Calculated properties

binary-encounter-Bethe (BEB) theory on G0W0 levels//ωB97X-D3(BJ) gives gaseous N2F4 (name: tetrafluorohydrazine) (remark: not checked against measurements) a σ_ion (total, electron impact, 200 eV) of 7.28 Å², a σ_ion (total, electron impact, 500 eV) of 4.88 Å² and a σ_ion (total, electron impact, 1000 eV) of 3.13 Å².
binary-encounter-Bethe (BEB) theory on G0W0 levels//ωB97X-D3(BJ) gives gaseous SiH2(OH)2 (name: dihydroxysilane) (remark: not checked against measurements) a σ_ion (total, electron impact, 200 eV) of 6.09 Å², a σ_ion (total, electron impact, 500 eV) of 3.68 Å² and a σ_ion (total, electron impact, 1000 eV) of 2.26 Å².
binary-encounter-Bethe (BEB) theory on G0W0 levels//ωB97X-D3(BJ) gives gaseous MnF4 (name: manganese tetrafluoride) (remark: not checked against measurements) a σ_ion (total, electron impact, 200 eV) of 7.45 Å², a σ_ion (total, electron impact, 500 eV) of 5.10 Å² and a σ_ion (total, electron impact, 1000 eV) of 3.30 Å².
binary-encounter-Bethe (BEB) theory on G0W0 levels//ωB97X-D3(BJ) gives gaseous SeF5 (name: selenium pentafluoride) (remark: not checked against measurements) a σ_ion (total, electron impact, 200 eV) of 8.16 Å², a σ_ion (total, electron impact, 500 eV) of 5.44 Å² and a σ_ion (total, electron impact, 1000 eV) of 3.47 Å².
binary-encounter-Bethe (BEB) theory on G0W0 levels//ωB97X-D3(BJ) gives gaseous BOBr (name: bromooxoboron) (remark: not checked against measurements) a σ_ion (total, electron impact, 200 eV) of 5.21 Å², a σ_ion (total, electron impact, 500 eV) of 3.09 Å² and a σ_ion (total, electron impact, 1000 eV) of 1.88 Å².